First-principles data

At the DFT (PBE) level, InGaAl2P2N2 (space group Pm) shows a K0 of 105 GPa.

At the SevenNet-0 (machine-learned potential) level, ScIn3O6 (space group R3) shows a K0 of 156 GPa.

Experimentally, C (Fd-3m) has a bulk modulus of 442 GPa (diamond). At the DFT (PBEsol) level, diamond (carbon) shows a K0 of 452 GPa.

At the PET-OMAD-S (machine-learned potential) level, V2TaMoC4 (space group C2/m) shows a K0 of 294 GPa.

At the DFT (PBEsol) level, Cd8SeS3Te4 (space group P3m1) shows a K0 of 52 GPa.

At the GFN1-xTB (tight binding) level, Si3Sn2Ge (space group Cm) shows a K0 of 74 GPa.

According to DFT (PBEsol), TaW2C3 (space group P-6m2) has a K0 of 374 GPa.

Measurements on NaF (Fm-3m) find a bulk modulus of 46.5 GPa (ultrasonic). At the r2SCAN+D3(BJ) level, villiaumite (sodium fluoride) shows a K0 of 57 GPa.

At the PET-OMat-S (machine-learned potential) level, Pd4AuAgSn4 (space group Pm) shows a K0 of 98 GPa.

According to DFT (PBEsol), ScGa2Al3N6 (space group Cm) has a K0 of 184 GPa.

At the SevenNet-0 (machine-learned potential) level, AsPV2O8 (space group Amm2) shows a K0 of 86 GPa.

According to PBE+D3(BJ), TiSnSSe3 (space group Pm) has a K0 of 33 GPa.